First-principles data

Formula; Symmetry; Functional; Remark; Volume [Å3/atom]
BaSrSn; F-43m; LDA; -; 42.9
InCsCl3; #225; GGA-PBEsol; -; 32.2
Ni5Fe; #187; LDA; -; 10.1
AlGaIn6Sb8; #160; GGA-PBEsol; -; 33.2
AuSn2Sb; C2/m; HISS; -; 25.5
TaRhNiCu; I-4m2; r2SCAN+rVV10; -; 13.1
Ge3Ga3Sb3SeS2; #157; PBEsol+D3(BJ); doubtful: it relaxed to a cell whose proportions differ from the given one's by over 8%; 24.1
Tl4As3Bi; #215; r²SCAN; -; 33.3